DFT results

Calculations on orthorhombic NaBF<sub>4</sub> with PBE yield an ε(0) of 4.7. With PBE, we obtain for AlTaO4 (space group I-4m2) (-2% biaxial strain in the (001) plane) an ε(0) of 14.6. As measured, unstrained Al2O3 (R-3c) has a static permittivity of 9.7 (at 10 GHz, substrate). With PBE, we obtain for alpha-Al<sub>2</sub>O<sub>3</sub> (space group No. 167) (-1.2% (0001) biaxial strain) an ε(0) of 10.3. With PBE, we obtain for defect chalcopyrite Ga<sub>2</sub>ZnSe<sub>4</sub> (+1% (001) biaxial strain) an ε(0) of 11.1.